DFT results

formula, symmetry, case, functional, remark, result
FeB-type TiSi, No. 62, -, SevenNet-0 (machine-learned potential), -, atomic volume 14.9 Å^3/atom
VTa3O10, No. 6, (001) in-plane biaxial strain of +0.8%, PBEsol, doubtful, conduction-band effective mass 2.68 m₀